Calculations on B<sub>3</sub>N<sub>2</sub>As in No. 156 with BEEF-vdW yield a volume of 8.5 Å³ per atom.
Calculations on PtSSe in No. 12 with optPBE-vdW yield a lowest optical phonon at the zone centre (negative if imaginary) of 93.34 cm⁻¹.